Simulation summary

r2SCAN with independent particles and HSE06's gap, where absorption reaches 1 per μm gives cubic aluminum monophosphide (remark: by direct transitions alone, 1.92 eV above the indirect gap) a photon energy at which absorption reaches 1 per μm of 4.21 eV. r2SCAN predicts that CaY4As4 (space group I4/mmm, No. 139) has a calculated band gap of 0.0 eV.